DFT results

Crystal	Space group	Case	Theory	Result
CoSO4	Pnma	at 300 K	r2SCAN+U	phonon thermal conductivity (κ_ph) 2.9 W/mK; lattice thermal conductivity κ_pure of isotopically pure material 2.9 W/mK; κ_lat (grain size 100 nm) 2.3 W/mK; lattice component of thermal diffusivity 1.2 mm²/s; isochoric heat capacity per unit volume 2.36 MJ/(m³ K); heat-capacity-weighted phonon–phonon linewidth in per cent of frequency 2.9
BaMg2Si2O7	C2/c	at 600 K	r2SCAN meta-GGA	κ_ph ∥ a 1.1 W/mK; lattice thermal conductivity κ_l in the b direction 1.6 W/mK; κ_L along c 1.5 W/mK
NbRhCa2O6	#14	at 600 K	r2SCAN meta-GGA	phonon thermal conductivity (κ_ph) 4.0 W/mK; lattice thermal conductivity κ_pure of isotopically pure material 4.0 W/mK; κ_lat (grain size 100 nm) 3.3 W/mK; lattice component of thermal diffusivity 1.2 mm²/s; isochoric heat capacity per unit volume 3.30 MJ/(m³ K); heat-capacity-weighted phonon–phonon linewidth in per cent of frequency 4.1
SrP	#189	at 300 K	r2SCAN+rVV10	κ_ph ∥ a 5.6 W/mK; lattice thermal conductivity κ_l in the b direction 5.6 W/mK; κ_L along c 6.0 W/mK
Mg6GeO8	#225	at 600 K	r2SCAN meta-GGA	phonon thermal conductivity (κ_ph) 7.1 W/mK; lattice thermal conductivity κ_pure of isotopically pure material 7.2 W/mK; κ_lat (grain size 100 nm) 5.5 W/mK; lattice component of thermal diffusivity 1.8 mm²/s; isochoric heat capacity per unit volume 3.86 MJ/(m³ K); heat-capacity-weighted phonon–phonon linewidth in per cent of frequency 2.7
MgAsS3	#12	at 600 K	r2SCAN+rVV10	phonon thermal conductivity (κ_ph) 3.3 W/mK; lattice thermal conductivity κ_pure of isotopically pure material 3.3 W/mK; κ_lat (grain size 100 nm) 2.4 W/mK; lattice component of thermal diffusivity 1.8 mm²/s; isochoric heat capacity per unit volume 1.84 MJ/(m³ K); heat-capacity-weighted phonon–phonon linewidth in per cent of frequency 3.4
Sr6YGaB6O18	#148	at 600 K	r2SCAN meta-GGA	phonon thermal conductivity (κ_ph) 1.4 W/mK; lattice thermal conductivity κ_pure of isotopically pure material 1.4 W/mK; κ_lat (grain size 100 nm) 1.3 W/mK; lattice component of thermal diffusivity 0.46 mm²/s; isochoric heat capacity per unit volume 2.93 MJ/(m³ K); heat-capacity-weighted phonon–phonon linewidth in per cent of frequency 5.4
UMg2Na3Te6	#12	at 300 K	r2SCAN+rVV10	phonon thermal conductivity (κ_ph) 1.0 W/mK; lattice thermal conductivity κ_pure of isotopically pure material 1.1 W/mK; κ_lat (grain size 100 nm) 0.86 W/mK; lattice component of thermal diffusivity 0.77 mm²/s; isochoric heat capacity per unit volume 1.37 MJ/(m³ K); heat-capacity-weighted phonon–phonon linewidth in per cent of frequency 4.6